Formula	Space group	Case	Method	Remark	Result
IGZO (InGaZnO4)	P2/m	Os substitutional on Ga, Ga and Zn ordered in rows, charge 0, spin 3/2, about Cs symmetry, nucleus: O with 1 Ga at 1.84 Å, 1 Os at 1.96 Å and 1 Zn at 2.03 Å, 1.96 Å from the atom with the most spin, mean of 2 alike	r2SCAN on HSE06 geometries	in a test radical the isotropic part was over 25% off the all-electron value	isotropic ¹⁷O hyperfine constant A_iso -19.3 MHz; A_dip(¹⁷O) (A∥ = A_iso + 2A_dip) 3.43 MHz
the reaction C2H4* → 2 CH2* on Al-terminated NiAl(100)	-	-	optB88-vdW//rev-vdW-DF2	the same calculation in rev-vdW-DF2 missed its lab check	ETS − EIS, with the adsorbed reactant as initial state 1.59 eV; transition-state energy relative to the gas-phase reactant -0.26 eV
model of the nitrided SiO2–4H-SiC(11-20) interface	-	Si atom (bonded to 1 H at 1.74 Å and 4 C at 1.89 to 1.97 Å; bonded to the added H; 3.7 Å into the 4H-SiC from the interface) at interstitial H (charge -1; 3.7 Å into the 4H-SiC from the interface) in a stack	r2SCAN ΔSCF on HSE06 geometries	atoms' shifts narrowly missed their lab check; one small model of the interface; the frozen core made Si's shifts 12% too large in test molecules	Si 2p core-level shift (CLS) referenced to the same atom in the defect-free cell -0.63 eV
interstitial O near the interface of amorphous HfO2 on amorphous In2O3	-	1.4 Å into the amorphous In2O3 from interface 1, bonded to 2 In + 1 O at charge +2, bonded to 4 In at charge -2	r2SCAN	one site in one model; not converged with the cell's size; its depth differs with its charge; the same calculation in HSE06 missed its lab check	effective U for charge state 0 1.08 eV